At the r2SCAN level, N on O's site near the interface of amorphous HfO2 on amorphous InGa3Zn2O8 (0.6 Å into the amorphous InGa3Zn2O8 from interface 1, at a site bonded to 1 Ga + 1 Hf + 1 Zn) (remark: one site in one model; one charge is only metastable; the glass itself may hold the carrier; includes a wider rearrangement of the stack; not converged with the cell's size; the same calculation in HSE06 missed its lab check) shows a transition level above valence band of amorphous InGa3Zn2O8 (+2/+1) of 1.86 eV, a transition level above valence band of amorphous InGa3Zn2O8 (+1/0) of 1.99 eV and a transition level above valence band of amorphous InGa3Zn2O8 (+1/-1) of 1.81 eV.
According to TASK, interstitial chlorine near the interface between amorphous Al2O3 and the underlying amorphous InGa3Zn2O8 (1.3 Å into the amorphous InGa3Zn2O8 from interface 2, bonded to 1 Ga + 1 In + 1 Zn at charge +1, bonded to 1 Ga + 1 Zn at charge -1) (remark: one site in one model; a metastable level in HSE06; the glass itself may hold the carrier; includes a wider rearrangement of the stack; involves a charge at which the stack's own anions bond to each other; the defect moves or rebonds away from this site; not converged with the cell's size; the same calculation in HSE06 missed its lab check) has a transition level above valence band of amorphous InGa3Zn2O8 (+1/0) of 0.96 eV.